| crystal | symmetry | system | theory | IP [eV] |
|---|---|---|---|---|
| GaAl2Sb3 | Cc | (010) surface | r2SCAN+rVV10 | 4.98 |
| (10$\bar{2}$) As3 Sb1 Se6 surface | P2$_1$/m | - | r2SCAN+rVV10 | 5.12 |
| HgZnO2 | R-3m | (01-12) surface | r2SCAN | 5.34 |
| (11$\bar{2}$0) Na1 S1 Se1 Ta1 surface | P6$_3$mc | - | r2SCAN+rVV10 | 3.75 |
| (001) Hf1 Mo6 O24 Tl8 surface | C2/m | - | r2SCAN | 6.07 |
| (11$\bar{2}$0) Cd1 Mg1 Te2 surface | R3m | - | r2SCAN+rVV10 | 5.80 |
| (100) orthorhombic Y$_2$Mo$_3$O$_{12}$ surface | Pbcn | - | r2SCAN | 8.22 |
| SiSBr2 | C2/c | (100) surface | r2SCAN | 6.56 |
| (120) Al2 As1 Sb1 surface | Pmn2$_1$ | - | r2SCAN+rVV10 | 5.34 |
| (010) B6 Br1 Cs1 K2 O10 surface | Cm | - | r2SCAN | 6.53 |
| (201) Nb4 O5 surface | P4$_2$/nmc | - | r2SCAN+rVV10 | 3.96 |
| MgCd2Se2S | Cmc21 | (100) surface | r2SCAN+rVV10 | 6.53 |
| FeAsO4 | P-1 | (001) surface | r2SCAN+U+rVV10 | 7.98 |
| (010) B2 Cd1 O4 surface | Pccn | - | r2SCAN | 7.11 |
| (100) Cd1 Lu2 Se4 surface | Pnma | - | r2SCAN+rVV10 | 6.39 |
| (10$\bar{1}$2) Bi1 La1 Mn1 O6 surface | P$\bar{3}$1c | - | r2SCAN | 5.97 |
| LuZnGaO4 | P2/m | (001) surface | r2SCAN | 6.66 |
| (131) Li1 N3 Zr2 surface | C2/m | - | r2SCAN | 4.27 |
| AlWO4 | P-421m | (110) surface | r2SCAN+U | 5.35 |
| (001) Ba3 O12 Ru2 surface | C2/m | - | r2SCAN | 3.42 |
| CsGaSe2-mC64 | C2/c | (001) surface | r2SCAN | 4.77 |
| (0001) Nb1 S26 Ti6 V7 surface | P$\bar{3}$ | - | r2SCAN | 5.54 |
| (102) Bi1 Li1 Sr4 Te3 surface | Pnma | - | r2SCAN+rVV10 | 3.87 |
| CaMnO2 | R-3m | (10-14) surface | r2SCAN+U | 3.54 |